Computed values

* V2S5 in P2/m, at 1.5 GPa: DFT (PBE) average volume per atom 21.5 Å³/atom
* Hf2GeSiO8 in P3m1: DFT (PBEsol) average volume per atom 23.5 Å³/atom
* LiCoHfO4 in Imma: DFT (r2SCAN) largest single-site spin moment (m_max) 0.000 μB
* cubic Cs3Sb in Fm-3m: DFT (r2SCAN) harmonic mean of the directional hole effective masses 0.811 m₀